wurtzite AlAs (11-20) surface in P6<sub>3</sub>mc, no. 186, thickness t = 12.0 Å by GGA-PBEsol => calculated minimum direct band gap 1.554 eV; vs experiment: bulk AlAs (F-43m): smallest direct gap 3.0 eV (300 K)
Li2Au3Sn in C2/m by SevenNet-0 (machine-learned potential) => lowest Γ-point phonon frequency excluding acoustic modes (imaginary reported as negative) 41.38 1/cm
4H-ZnS in P63mc, (10-10) surface, 10.0 Å film by HSEsol => VBM depth below vacuum 6.55 eV; vs experiment: ZnS (phase not stated): ionisation energy 7.5 eV
orthorhombic Ca<sub>2</sub>GaSb (010) surface in Amm2, no. 38, thickness t = 6.9 Å by GGA-PBEsol => mean nearest-neighbour (NN) spacing 2.909 angstrom, slab thickness between the outermost nuclei 4.764 angstrom, smallest interatomic separation 2.698 angstrom